Computed values

titanium (space group P6₃/mmc), random distribution of interstitial oxygen, concentration of 6.2 per 100 host sites by PBEsol → typical dNN(O–O) 3.34 Å, typical interatomic distance from oxygen to the closest titanium atom 2.06 Å, typical dNN(Ti–Ti) 2.82 Å
Al3Nb (space group I4/mmm), randomly placed interstitial O atoms, D022 structure, 6.2 per 100 lattice sites by PBEsol → typical dNN(O–O) 3.54 Å, typical interatomic distance from oxygen to the closest niobium atom 2.18 Å, typical interatomic distance from oxygen to the closest aluminum atom 1.90 Å, typical dNN(Nb–Nb) 3.81 Å, typical interatomic distance from niobium to the closest aluminum atom 2.70 Å, typical dNN(Al–Al) 2.69 Å
cobalt aluminide (space group Pm-3m), random distribution of interstitial oxygen, concentration of 2.8 per 100 host sites by PBEsol (remark: the interstitials may not be on their most stable site) → typical dNN(O–O) 4.19 Å, typical interatomic distance from oxygen to the closest aluminum atom 1.87 Å, typical interatomic distance from oxygen to the closest cobalt atom 1.83 Å, typical dNN(Al–Al) 2.80 Å, typical interatomic distance from aluminum to the closest cobalt atom 2.43 Å, typical dNN(Co–Co) 2.81 Å
titanium trialuminide (space group I4/mmm), random distribution of interstitial oxygen, D0₂₂-type, defect-to-lattice-site ratio 12.0:100 by PBEsol → typical dNN(O–O) 2.61 Å, typical interatomic distance from oxygen to the closest titanium atom 2.12 Å, typical interatomic distance from oxygen to the closest aluminum atom 1.83 Å, typical dNN(Ti–Ti) 3.75 Å, typical interatomic distance from titanium to the closest aluminum atom 2.67 Å, typical dNN(Al–Al) 2.70 Å
iridium (space group Fm-3m), random distribution of interstitial oxygen, concentration of 12.0 per 100 host sites by PBEsol → typical dNN(O–O) 2.81 Å, typical interatomic distance from oxygen to the closest iridium atom 1.97 Å, typical dNN(Ir–Ir) 2.58 Å
tantalum mononitride (space group Fm-3m), O randomly substituted for N, N-site fraction 12%, overall site fraction 5.8/100 by PBEsol (remark: the perfect host distorts too; many defects may have changed form on relaxing; a cell changed shape, which a film might not allow; not fully relaxed) → typical dNN(O–O) 3.20 Å, typical interatomic distance from oxygen to the closest nitrogen atom 2.56 Å, typical interatomic distance from oxygen to the closest tantalum atom 2.15 Å, typical dNN(N–N) 2.73 Å, typical interatomic distance from nitrogen to the closest tantalum atom 2.14 Å, typical dNN(Ta–Ta) 2.89 Å
molybdenum disilicide (space group I4/mmm), random distribution of interstitial oxygen, concentration of 12.2 per 100 host sites by PBEsol (remark: a cell changed shape, which a film might not allow; not fully relaxed) → typical dNN(O–O) 2.61 Å, typical interatomic distance from oxygen to the closest molybdenum atom 2.11 Å, typical interatomic distance from oxygen to the closest silicon atom 1.76 Å, typical dNN(Mo–Mo) 3.10 Å, typical interatomic distance from molybdenum to the closest silicon atom 2.50 Å, typical dNN(Si–Si) 2.55 Å